Computed values

Task: estimate the AMSET without the carriers' screening of phonons (r²SCAN's bands fitted to HSE06's, with spin-orbit coupling) result for wurtzite indium monophosphide.
Answer: fraction of hole scattering due to polar phonons in the pure crystal at 600 K 94 %, best-to-worst-axis S²σ ratio at 600 K from AMSET, at the hole concentration that maximises the best-axis S²σ 1.1, doping-optimised p-type AMSET power factor along the most favourable axis at 600 K 26.9 μW/(cm K²), electrical conductivity σ computed with AMSET for 10¹⁹ cm⁻³ hole doping at 600 K 45 S/cm and hole mobility at p = 10¹⁹ cm⁻³ and 600 K (AMSET) 28 cm2/V·s

Q: What does AMSET without the carriers' screening of phonons (r²SCAN's bands fitted to HSE06's, with spin-orbit coupling) give for ZnInPS (R3m)?
A: The fraction of hole scattering due to polar phonons in the pure crystal at 600 K is 93 %, the best-to-worst-axis S²σ ratio at 600 K from AMSET, at the hole concentration that maximises the best-axis S²σ is 19.9, the doping-optimised p-type AMSET power factor along the most favourable axis at 600 K is 21.4 μW/(cm K²), the electrical conductivity σ computed with AMSET for 10¹⁹ cm⁻³ hole doping at 600 K is 33 S/cm and the hole mobility at p = 10¹⁹ cm⁻³ and 600 K (AMSET) is 20 cm2/V·s.

Task: estimate the AMSET without the carriers' screening of phonons (r²SCAN's bands fitted to HSE06's, with spin-orbit coupling) result for NbSe$_2$Cl$_2$ (P$\bar{1}$).
Answer: fraction of hole scattering due to polar phonons in the pure crystal at 600 K 91 %, best-to-worst-axis S²σ ratio at 600 K from AMSET, at the hole concentration that maximises the best-axis S²σ 9.9, doping-optimised p-type AMSET power factor along the most favourable axis at 600 K 6.2 μW/(cm K²), electrical conductivity σ computed with AMSET for 10¹⁹ cm⁻³ hole doping at 600 K 3 S/cm and hole mobility at p = 10¹⁹ cm⁻³ and 600 K (AMSET) 2 cm2/V·s

Q: What does AMSET without the carriers' screening of phonons (r²SCAN's bands fitted to HSE06's, with spin-orbit coupling) give for chalcopyrite MgSnP$_2$?
A: The fraction of hole scattering due to polar phonons in the pure crystal at 600 K is 89 %, the best-to-worst-axis S²σ ratio at 600 K from AMSET, at the hole concentration that maximises the best-axis S²σ is 1.0, the doping-optimised p-type AMSET power factor along the most favourable axis at 600 K is 27.5 μW/(cm K²), the electrical conductivity σ computed with AMSET for 10¹⁹ cm⁻³ hole doping at 600 K is 31 S/cm and the hole mobility at p = 10¹⁹ cm⁻³ and 600 K (AMSET) is 20 cm2/V·s.